Calculated properties

MoZnF6 (C2/m, no. 12) was studied in HSE, where its largest spin moment on one atom equals 1.275 μB.

Within HSE, TiCr2Te2S4 (Cm) is found to have a largest spin moment on one atom of 2.974 μB.

Within DD-PBE0, a H-on-O substitution (HO) (3-fold site) in M-yttrium orthotantalate (substitution level 1/16) (remark: doubtful: differences from other cells or methods may come from unequal k-meshes, smearings or other settings) is found to have a largest spin moment on one atom of 0.368 μB.

Within r²SCAN+rVV10, CuSrNaF6 (P312, no. 149) is found to have a largest spin moment on one atom of 1.244 μB.

Cr2Ga2Se3S3 (Cm) was studied in rev-vdW-DF2, where its largest spin moment on one atom equals 2.899 μB and its energy of mixing from CrGaSe3 and CrGaS3 in the Cmc21 structure equals 10.01 meV/atom.

TlPrTe2 (R-3m, no. 166) was studied in HISS, where its largest spin moment on one atom equals 2.219 μB.

Within GGA-PBEsol, a neutral Y monovacancy (VY) in YLiPo2 (R-3m, no. 166) (28-atom supercell) is found to have a largest spin moment on one atom of 0.077 μB.

A 2D form of NpOI (P4/nmm, no. 129) (3 monolayers) was studied in rVV10+SOC, where its largest spin moment on one atom equals 3.605 μB and its largest orbital moment on one atom, in size equals 2.897 μB.

Within HSE, a FeNaGe2O6(001) slab (C2/c, no. 15) (t_film = 7.9 Å) (remark: not the ground state) is found to have a largest spin moment on one atom of 4.176 μB.

NiBa3O4 (R-3c, no. 167) was studied in vdW-DF2, where its largest spin moment on one atom equals 1.241 μB.

Within GGA-PBEsol, an Ir-on-Si substitution (IrSi) in cubic perovskite strontium metasilicate (substitution level 1/8) (remark: doubtful: differences from other cells or methods may come from unequal k-meshes, smearings or other settings) is found to have a largest spin moment on one atom of 0.419 μB.

Within r²SCAN, a Ni-on-Nb substitution (NiNb) in rhombohedral potassium metaniobate (dopant: Ni, 25%) is found to have a largest spin moment on one atom of 0.110 μB.